DFT results

When the (110) surface plane of Fe<sub>2</sub>Al (I4<sub>1</sub>/amd) (5.0 Å film) is calculated with HISS (remark: doubtful: it includes the strain energy of another functional's geometry), the surface energy per unit area is 1.80 J/m2.

When the (10-10) surface plane of PtCu<sub>2</sub> (P-3m1) (9.2 Å film) is calculated with TM, the work function Φ is 5.00 eV.

We ran r²SCAN+rVV10 on the (010) surface of FeBi2HfO6 (P21/c) (6.0 Å film) and found that its maximum local spin moment is 3.886 μB.

When the (10-10) surface plane of Zr<sub>2</sub>Fe<sub>3</sub>Si (P6<sub>3</sub>/mmc) (8.5 Å film) is calculated with DFT-PBEsol, the surface energy per unit area is 2.70 J/m2.

When the (010) surface plane of La<sub>2</sub>PtGa (P2<sub>1</sub>/m) (10.8 Å film) is calculated with DFT-PBEsol, the near-Fermi-level density of states (DOS, window half-width ≈ 0.2 eV) is 0.989 states/eV per atom.

We ran DFT (LDA) on Al incorporated on the Sn sublattice (Al<sub>Sn</sub>) in Hf<sub>4</sub>SnC<sub>2</sub>Bi (P-6m2) (1 in 4) (remark: doubtful: it includes the strain energy of another functional's geometry) and found that its energy of substitution is 0.40 eV.

We ran DFT-PBEsol on ScAlGe (I4/mmm) and found that its cell length a is 3.926 Å and its c lattice constant is 13.68 Å.

When ordered PbS<sub>0.2</sub>Te<sub>0.2</sub>Se<sub>0.6</sub> (Imm2) is calculated with SevenNet-l3i5 (machine-learned potential), the highest phonon frequency at q = 0 for the cell used in the calculation is 171.4 cm-1.

When a neutral Al-on-As antisite defect (Al<sub>As</sub>) (next to 1 Al and 3 In) in In<sub>3</sub>GaAl<sub>2</sub>As<sub>6</sub> (Cm) (36-atom cell) is calculated with DFT (r2SCAN), the average outward displacement of the defect's nearest neighbors is 0.043 Å and the largest host-atom relaxation distance is 0.166 Å.

When the (111) surface plane of L12 YTl<sub>3</sub> (8.1 Å film) is calculated with sX-LDA, the calculated energy gap is 0.00 eV. Experiment gives bulk YTl3 (L1_2, Pm-3m) a band gap of 0 eV (a metal, no gap).

We ran hybrid DFT (HSE06) on the (11-20) surface plane of MgO (P6<sub>3</sub>mc) (8.1 Å film) and found that its electron affinity χ is 2.05 eV. Experiment gives MgO (Fm-3m) an electron affinity of 1 eV.

We ran r²SCAN+SOC on B2 CoAl and found that its near-Fermi-level density of states (DOS, window half-width ≈ 0.4 eV) is 0.443 states/eV per atom.

When a neutral Pt-on-B antisite defect (Pt<sub>B</sub>) in Sr<sub>2</sub>CaPt<sub>6</sub>PdB<sub>2</sub> (P-1) (36-atom cell) is calculated with DFT (r2SCAN), the near-Fermi-level density of states (DOS, window half-width ≈ 0.4 eV) is 0.349 states/eV per atom.

When Bi incorporated on the S sublattice (Bi<sub>S</sub>) (site 1 of 2) in SrCa<sub>5</sub>S<sub>6</sub> (C2/m) (1 in 18) is calculated with hybrid DFT (HSE06), the energy of substitution is 4.89 eV.

When a (11-20)-oriented film of PdAgSn<sub>2</sub> (about 10 Å thick, with Sb for the outermost Sn) is calculated with DFT-PBEsol, the near-Fermi-level density of states (DOS, window half-width ≈ 0.2 eV) is 0.382 states/eV per atom.

We ran DFT-PBEsol on Al<sub>3</sub>AsSb<sub>2</sub> (P6<sub>3</sub>mc) and found that its Hill shear modulus is 30.44 GPa, its Young's modulus (Voigt–Reuss–Hill average) is 77.74 GPa, its C<sub>11</sub> is 102.1 GPa, its C<sub>12</sub> is 39.28 GPa and its C<sub>13</sub> is 29.67 GPa.